DFT results

Formula & System & Theory & Remark & Total IR int. of their str. modes (after step, out-of-plane E-field) [km/mol] \\
\hline
α-cristobalite SiO$_2$(101) surface with 4.9 single silanol groups per nm² & cell's unreacted O-H bonds (3, held in place) around the step O-HfCl3* + N2H4 → O-HfCl2(NHNH2)* + HCl (earlier: HfCl4 binds at O-H and loses Cl as HCl), cell covering 1.6 square nanometres & PBEsol Born charges & not checked against measurements; the product may have lower forms; rough, from few k-points & 31 \\